First-principles data

monoclinic HfO2, Rh_Hf defect, net spin moment: 1 μB for charge -2, 0 μB for charge -3, metastable defect configuration for charge -2 by HISS (remark: such values missed their lab check) -> vertical emission energy if radiative (electron capture at charge -2) 0.58 eV, vertical photoionization energy (electron release from charge -3) 2.57 eV
α-quartz SiO2 (P3221), Hf on Si's site next to a vacancy of O, net spin 1 μB at charge +1 and 0 μB at charge 0 by HISS + one-dimensional multiphonon theory with HSE06 coupling (remark: one charge is never the lowest (negative U); such values missed their lab check badly, and real capture can be far faster) -> direct multiphonon capture cross-section at 300 K (hole capture at charge 0) 5.4e-20 cm²
cleavage of hydrogen from surface-bound AlH2, with AlH and H both staying adsorbed, on θ-CuAl2(001) terminated by aluminum by rev-vdW-DF2 (remark: the saddle is mainly another motion than the bond's breaking) -> Al-H distance in the transition state (breaking bond) 2.90 Å, magnitude of the transition state's imaginary frequency (rigid slab) 155 cm-1, net Bader charge on the adsorbate in the transition state -1.07 e, zero-point correction to the forward barrier -0.07 eV
amorphous InGaZnO4 generated with a cooling rate of 270 K/ps, In atom (bonded to 5 O; 3.91 Å from the defect) at an O vacancy holding one H (charge -1; as H on metal; the missing O was bonded to 1 In, 1 Ga and 1 Zn; nearest metals Zn at 1.5 Å, Ga at 2.0 Å, In at 2.8 Å, In at 3.2 Å and Ga at 3.3 Å) by r²SCAN (remark: not checked against measurements; a learned potential made the glass; it may ionize in a larger cell; metals trap two of the electrons, and in HSE06 such forms are almost never as stable as charge +1; without the cell's charged background, about 0.2 eV higher per unit of positive charge; with the core hole its sign may differ) -> initial-state In 1s binding-energy shift (relative to its element's mean in the defect-free film) -0.18 eV, initial-state In 1s binding-energy shift (relative to the same atom without the defect) -0.11 eV
bixbyite In2O3 (Ia-3), Ca on In's site, charge 0, spin 1/2, on the In site with 6 O at a mean 2.18 Å, about C1 symmetry, nucleus: In with 6 O at 2.13 to 2.29 Å, 4.83 Å from the atom with the most spin by HSE (remark: a lower, rearranged state exists; the isotropic part lacks core polarization) -> principal ¹¹⁵In hyperfine value (smallest in size) -44.2 MHz, principal ¹¹⁵In hyperfine value (middle in size) -47.8 MHz, principal ¹¹⁵In hyperfine value (largest in size) -48.0 MHz
the third intermediate in the aqueous cleavage of the Si-Si bond of SiH3-SiH3 (a cluster model of silicon) by F⁻ with NH4⁺, 3 further explicit waters, etchant at 1 mol/L, its parts already together, associative path; at this point: with the bond broken and a new group on the center by B3LYP-D4/C-PCM -> Si-Si distance (bond to the leaving group) 4.243 Å
gaseous VCl3(OEt), name: trichloro(ethoxo)vanadium by ωB97X-D3(BJ) -> highest Hirshfeld spin population on one Cl atom 0.04, Hirshfeld spin population on the ethoxo ligand -0.01
phosphorus-doped SnO2 (space group P42/mnm) with 6.25% of the tin substituted (1.7×10²¹ dopant atoms/cm³), periodically repeated neutral dopants, lattice constants fixed at the undoped r2SCAN values, no SOC by HSE06 on r2SCAN geometries (remark: this method missed its lab check) -> calculated change in the band gap on doping (between the host-like band edges) -0.621 eV
amorphous SiBCN (hydrogen content 8 at.%, cell composition Si28B24N54C8H10), reaction B-N + H2 → B-H + H-N of one molecule with one B-N bond, cleaving one typical 1.46 Å bond, attacked B center with 2 N and 1 C ligands, leaving N linked to 2 B and 1 Si, angles to the bond at the leaving atom 113° and 137° by r2SCAN on r2SCAN+rVV10 geometries (remark: barely checked against measurements; the glass is a bond-switching model; other bonds change too; this glass's gap and easiest reactions may be those of defects; probably about 0.2 eV too low, to judge by coupled cluster on molecules) -> transition-state energy (relative to the free gas and the empty glass) 1.91 eV, activation barrier (from the molecule's lowest state beside the bond) 1.97 eV
As in place of one Si atom in the top plane of the Si-terminated C49-TiSi2(021) surface, axes a < c < b by r2SCAN+rVV10 on rescaled rev-vdW-DF2 geometries (remark: the same calculation in rev-vdW-DF2 missed its lab check on pure metals; the real surface would probably be partly covered by its own adatoms) -> substitution energy (As taken from gaseous AsH3 minus 3/2 H2, Si returned to solid Si) -1.76 eV, segregation energy (from the like site 5.4 Å deep, negative if this site is favored) -1.36 eV
F atom elimination from TiF4(PH3) upon gas-phase electron capture to leave the TiF3(PH3)⁻ anion by ωB97M-V//ωB97X-D3(BJ) (remark: not checked against measurements) -> thermochemical threshold energy at 0 K 4.64 eV
Ni2Si (Pnma), freestanding 0.64-nm-diameter nanowire oriented along the [001] direction, 21-atom Ni14Si7 repeat unit by r²SCAN -> share of the bulk's bonds lost in the ideal cut (bonds of up to 2.78 Å) 36 %, share of undercoordinated atoms in the ideal cut 86 %
isolated In atom on free-standing monolayer 1H-MoS2 with one Re-for-Mo substitution, adsorption minimum, periodically repeated 81-atom sheet by HSE06+rVV10 on r2SCAN+rVV10 geometries -> highest filled level relative to the vacuum (on the atom's side) -4.70 eV, lowest empty level relative to the vacuum (on the atom's side) -3.83 eV
hydrogen-terminated Si(001)-2×1 surface with an in-plane strain of −1.5%, neutral Sn atom on Si's site, computational cell spanning 2.29 nm^2 by rev-vdW-DF2//r2SCAN+rVV10 (remark: r2SCAN+rVV10 missed its lab check) -> segregation energy from the ninth atomic layer to the sixth atomic layer (negative if favourable) -0.02 eV
amorphous InGaZnO_x (In/Ga/Zn molar ratio 1/1/2), H atom (of a hydroxyl; nearest O at 0.984 and 1.85 Å; its O has Ga at 1.85 Å (which has 4 O), In at 2.36 Å (4 O), In at 2.44 Å (5 O)) at interstitial H (charge -1; as a hydroxyl; nearest metals Ga at 2.4 Å, In at 2.7 Å, In at 2.8 Å, Zn at 3.0 Å and In at 3.0 Å) by r²SCAN (remark: such values missed their lab check, which had only other elements; a learned potential made the glass; it may ionize in a larger cell; metals trap two of the electrons, and in HSE06 such forms are almost never as stable as charge +1; includes a lasting rearrangement of the glass) -> quadrupole coupling C_Q of ²H 0.239 MHz, field-gradient asymmetry η 0.08
4H-SiC (P63mc), nearest-neighbor v_C–v_Si pair, 4H polytype, charge +1, spin 3/2, on the hexagonal site of C and the hexagonal site of Si, about C3v symmetry, nucleus: Si with 4 C at 1.84 to 1.90 Å, 1.84 Å from the atom with the most spin, mean of 6 alike by r2SCAN on HSE06 geometries (remark: a state with opposed spins is lower; not HSE06's ground state) -> net spin on the atom (in its Voronoi cell) 0.008 electrons
gaseous CH2CHO⁻, singlet, anion of: vinoxy radical by ωB97X-D3(BJ) -> shortest C-H bond length 1.087 Å, longest C-H bond length 1.124 Å, C-C distance 1.379 Å, C-O bond length 1.265 Å
gaseous TaCl4(OEt), name: tetrachloro(ethoxo)tantalum by ωB97X-D3(BJ) -> shortest Ta-Cl distance (center to ligand) 2.294 Å, longest Ta-Cl distance (center to ligand) 2.345 Å, Ta-O distance 1.820 Å, smallest Cl-Ta-Cl angle 88 degrees, largest Cl-Ta-Cl angle 177 degrees, smallest Cl-Ta-O angle 89 degrees
gaseous SiI3, name: triiodosilyl radical by ωB97M-V//ωB97X-D3(BJ) -> change in the cation's energy on relaxing from the neutral's geometry -0.88 eV, change in the anion's energy on relaxing from the neutral's geometry -0.91 eV
gas-phase dissociation Nb(NtBu)Br3⁻ → Nb(NtBu)Br2⁻ + Br by ωB97M-V//ωB97X-D3(BJ) (remark: not checked against measurements) -> dissociation energy at 0 K 3.91 eV
Hf-substituted perovskite BaTiO3 (2 Hf on Ti sites per 8 formula units), single SQS, zero stress, space group Cm, pseudocubic a ≤ b ≤ c by DFT-LDA (remark: not checked against measurements) -> lattice constant a 3.980 Å, lattice constant b 3.980 Å, lattice constant c 4.048 Å, volume per formula unit 64.14 Å³, mean bond angle at the anions that join octahedra 173.8 degrees, largest deviation of a cell angle from 90° 0.1 degrees
Ru(0001): cyclo[C(CH3)CH2CH2CH2CH]* → cyclo[C(CH3)CH2CH2CHCH]* + H* by r2SCAN+rVV10//rev-vdW-DF2 (remark: not checked against measurements) -> reaction energy (each species adsorbed separately) -0.47 eV
Cu at the Σ3 symmetric tilt boundary with (111) boundary plane and [1-10] tilt axis in fcc Al, Al-site substitution in the boundary plane, coverage one solute per 0.83 nm² by r²SCAN (remark: this method missed its lab check) -> segregation energy from a substitutional site in bulk Al (negative if bound) 0.01 eV
nitrogen-on-oxygen substitutional defect in amorphous indium-gallium-zinc oxide (In:Ga:Zn molar ratio of 5:1:3), O site with Ga–O = 1.85 Å and Zn–O = 1.94, 1.95 Å before defect formation, EF = E_CBM, chemical potentials from ½N2 and ½O2 by HSE06 (relaxed in HSE06) (remark: a learned potential made the glass; not checked against measurements, and a related check on crystals missed; one site in one model) -> formation energy (charge +1) 5.14 eV, formation energy (charge 0) 4.37 eV, formation energy (charge -1) 3.57 eV
HfO2 (polar orthorhombic Pca2₁) doped with Al on 12.5% of the cation sublattice and charge-balanced by vacancies on 3.12% of O sites, (111) film, -2% biaxial strain, one Hf28Al4O62 SQS by r2SCAN+rVV10 (remark: not checked against measurements; a more distorted form of the stress-free polar phase is lower) -> mean static permittivity (at fixed strain) 22.7, static permittivity normal to the film (at fixed strain) 25.8, mean optical permittivity 4.53, static permittivity along the long axis a (at fixed strain) 17.6, static permittivity along b (at fixed strain) 23.0, static permittivity along the polar axis c (at fixed strain) 27.6
Si-I, Mo_Si defect, 1×10^20 uncharged defects per cm³, each with 2 unpaired electrons by HSE06 (partly with r2SCAN force constants) + T-matrix and Boltzmann transport (remark: the same calculation in r2SCAN missed its lab check; leaves out scattering by the defect's spin or reorientation; from a small supercell, whose images affect the defect strongly) -> mean phonon-defect scattering rate (1 THz) 0.35 ns⁻¹, mean phonon-defect scattering rate (1.5 THz) 2.8 ns⁻¹, mean phonon-defect scattering rate (2 THz) 33 ns⁻¹, mean phonon-defect scattering rate (3 THz) 78 ns⁻¹, mean phonon-defect scattering rate (4 THz) 150 ns⁻¹, mean phonon-defect scattering rate (6 THz) 120 ns⁻¹
the aqueous cleavage of the Si-N bond of Si(NH2)2F-NHSiH3 (a cluster model of silicon nitride) by water, 2 further explicit waters, in pure water, associative path by r2SCAN-D4/SMD//B3LYP-D4 (remark: this method missed its lab check; the change with temperature is unreliable; ωB97M-V's Si-N barriers are far below those from measured etch rates) -> log10 of the Eyring rate per bond in s⁻¹ (80 °C, in pure water) 4.8, log10 of the Eyring rate per bond in s⁻¹ (160 °C, in pure water) 4.4
gas-phase dissociation SnH3(OMe)⁻ → SnH3 + OCH3⁻ by ωB97M-V//ωB97X-D3(BJ) (remark: not checked against measurements; the ion is at best metastable) -> dissociation energy at 0 K 1.74 eV
amorphous Ga-Zn mixed oxide with a molar Ga-to-Zn ratio of 1:1, Zn atom (bonded to 4 O; 3.54 Å from the defect) at an O vacancy holding two H (charge +2; as one H on metal and a hydroxyl; the missing O was bonded to 2 Ga and 1 Zn; nearest metals Ga at 1.7 Å, Ga at 2.1 Å, Zn at 2.2 Å, Zn at 3.3 Å and Zn at 3.5 Å) by LAK on r2SCAN geometries (remark: such values missed their lab check; a learned potential made the glass) -> quadrupole coupling C_Q of ⁶⁷Zn -27.0 MHz
second transition state in the aqueous cleavage of the Si-O bond of Si(OH)2(O⁻)-OSiH3 (a cluster model of SiO2 in an alkali) by water, 3 further explicit waters, in pure water, associative path; at this point: Si-O breaks by ωB97M-V/SMD//B3LYP-D4 -> Si-O Wiberg bond order (bond to the leaving group) 0.27, intrinsic atomic orbital charge on the central Si 1.88 e, intrinsic atomic orbital charge on the leaving O -1.03 e
amorphous InGaZnO_x (In/Ga/Zn molar ratio 4/2/3), O atom (neighbours In at 2.08 Å (which has 4 O), In at 2.09 Å (5 O), In at 2.21 Å (6 O); 2.28 Å from the defect) at an O vacancy (charge +2; the missing O was bonded to 4 In; nearest metals In at 2.3 Å, In at 2.3 Å, In at 2.6 Å, In at 2.6 Å and In at 3.3 Å), 1 eV smearing, energy calibration from the experimental ZnO peak position by LAK with a full core hole on r2SCAN geometries (remark: such values missed their lab check; a learned potential made the glass) -> onset of the O K-edge absorption (where the cross-section reaches 0.25 Mb) 531.09 eV, centroid of the O K-edge absorption (over 528 to 548 eV) 538.14 eV, peak energy of the O K-edge absorption (1st of 3 peaks) 532.5 eV, peak energy of the O K-edge absorption (2nd of 3 peaks) 536.9 eV, peak energy of the O K-edge absorption (3rd of 3 peaks) 539.0 eV
a 3-atom Ni cluster on bare GaN(10-10), lowest form found, unreacted with the surface by GGA-PBEsol (remark: the same calculation in r2SCAN+rVV10 missed its lab check) -> binding energy per atom against isolated adatoms (positive if bound) 0.75 eV, energy to detach one atom as an isolated adatom 1.14 eV, energy per atom relative to the bulk metal 1.44 eV, binding energy per atom against free atoms (positive if bound) 4.02 eV